formula  case  theory  remark  result
thermal ALD of TiAl on Al-terminated γ-TiAl(110) using Ti(CH3)Cl3 followed by AlH(CH3)2  doses: 10 Pa for 2 s then 100 Pa for 10 s, with 5 s purges  a mean-field microkinetic model on RPBE//rev-vdW-DF2 (worse than guessing on published processes)  this model missed its lab check; growth from the precursor alone may be false; the model has no sink for the precursor's carbon, so any that stays limits growth; some by-products' volatility is assumed; saturation is unsure, as dense layers rebuild the surface; growth, off the film's composition, with solid TiC favoured; the amount may depend on the film's assumed reach; the co-reactant alone keeps depositing its own metal; the precursor alone deposits more if its residues can form a compound  net Al GPC at 300 °C 35 atoms/nm²; net Ti GPC at 300 °C 12 atoms/nm²
thermal ALD of IrAl on Al/Ir-terminated IrAl(110) from IrCp(CO)2, then Al(CH3)3  doses: 10 Pa for 2 s then 100 Pa for 10 s, with 5 s purges  a mean-field microkinetic model on rev-vdW-DF2 (worse than guessing on published processes)  this model missed its lab check; the model has no sink for the precursor's carbon, so any that stays limits growth; no growth of IrAl, with solid C favoured; that may be false, as this functional puts deposition too far uphill; not yet steady  net Al GPC at 100 °C 0.00 atoms/nm²; net Ir GPC at 100 °C 0.00 atoms/nm²; net Al GPC at 400 °C 0.048 atoms/nm²; net Ir GPC at 400 °C 0.00 atoms/nm²
thermal ALD of Al3Sc on Al/Sc-terminated Al3Sc(111) from Sc(N(CH3)2)3, then Al(C2H5)3  doses: 10 Pa for 2 s then 100 Pa for 10 s, with 5 s purges  a mean-field microkinetic model on rev-vdW-DF2 (worse than guessing on published processes)  this model missed its lab check; growth from the precursor alone may be false; the model has no sink for the precursor's carbon, so any that stays limits growth; saturation is unsure, as dense layers rebuild the surface; no growth of Al3Sc, with solid ScN favoured; that may be false, as this functional puts deposition too far uphill  net Al GPC at 100 °C 0.00 atoms/nm²; net Sc GPC at 100 °C 0.00 atoms/nm²; net Al GPC at 200 °C 0.00 atoms/nm²; net Sc GPC at 200 °C 0.00 atoms/nm²
thermal ALD of Al3Ti on Al-terminated Al3Ti(110) from Ti(N(CH3)2)3Cp, then AlI3, then H2  doses: 10 Pa for 2 s then 100 Pa for 10 s then 100 Pa for 10 s, with 5 s purges  a mean-field microkinetic model on optB88-vdW//rev-vdW-DF2 (worse than guessing on published processes)  this model missed its lab check; the model has no sink for the precursor's carbon, so any that stays limits growth; saturation is unsure, as dense layers rebuild the surface; no growth of Al3Ti, with solid TiC favoured; that may be false, as this functional puts deposition too far uphill; not yet steady  net Al GPC at 200 °C -0.023 atoms/nm²; net Ti GPC at 200 °C -0.0073 atoms/nm²
RhAl film grown by thermal ALD from sequential RhCl3 and Al(CH3)3 exposures, in that order, on Al/Rh-terminated RhAl(110)  doses: 10 Pa for 2 s then 100 Pa for 10 s, with 5 s purges  a mean-field microkinetic model on RPBE//rev-vdW-DF2 (worse than guessing on published processes)  this model missed its lab check; growth from the precursor alone may be false; saturation is unsure, as dense layers rebuild the surface; unlimited, CVD-like growth from an endless supply of gas, off the film's composition, with solid C favoured  net Al GPC at 200 °C 0.00 atoms/nm²; net Rh GPC at 200 °C 25 atoms/nm²; net Al GPC at 400 °C 0.00 atoms/nm²; net Rh GPC at 400 °C 5000 atoms/nm²
CoAl thermal ALD on Al/Co-terminated CoAl(110) using Co(CO)3(NO) followed by Al(CH3CH(CH2)CH3)3  doses: 10 Pa for 2 s then 100 Pa for 10 s, with 5 s purges  a mean-field microkinetic model on rev-vdW-DF2 (worse than guessing on published processes)  this model missed its lab check; growth from the precursor alone may be false; the model has no sink for the precursor's carbon, so any that stays limits growth; saturation is unsure, as dense layers rebuild the surface; no growth of CoAl, with solid Al2O3 favoured; that may be false, as this functional puts deposition too far uphill; not yet steady  net Al GPC at 300 °C 0.00 atoms/nm²; net Co GPC at 300 °C 0.015 atoms/nm²
NiAl atomic layer deposition (thermal, dose order Ni(iPr-dad)2, AlCl3, H2, starting surface Al/Ni-terminated NiAl(110))  doses: 10 Pa for 2 s then 100 Pa for 10 s then 100 Pa for 10 s, with 5 s purges, iPr-dad: 1,4-diisopropyl-1,4-diazabutadiene  a mean-field microkinetic model on RPBE//rev-vdW-DF2 (worse than guessing on published processes)  this model missed its lab check; the model has no sink for the precursor's carbon, so any that stays limits growth; no growth of NiAl; that may be false, as this functional puts deposition too far uphill  net Al GPC at 100 °C 0.00 atoms/nm²; net Ni GPC at 100 °C 0.00 atoms/nm²; net Al GPC at 200 °C 0.00 atoms/nm²; net Ni GPC at 200 °C 0.00 atoms/nm²; net Al GPC at 300 °C 0.00 atoms/nm²; net Ni GPC at 300 °C 0.00 atoms/nm²
Al3Ta ALD (thermal, substrate: Al-terminated Al3Ta(110), pulse 1: Ta((CH3)3CN)(N(CH3)2)3, pulse 2: AlH(CH3)2)  doses: 10 Pa for 2 s then 100 Pa for 10 s, with 5 s purges  a mean-field microkinetic model on optB88-vdW//rev-vdW-DF2 (worse than guessing on published processes)  this model missed its lab check; growth from the precursor alone may be false; the model has no sink for the precursor's carbon, so any that stays limits growth; some by-products' volatility is assumed; the cycles deposit an excess of the co-reactant's metal, off the film's composition, with solid AlN favoured; the co-reactant alone keeps depositing its own metal  net Al GPC at 400 °C 3900 atoms/nm²; net Ta GPC at 400 °C 2.1 atoms/nm²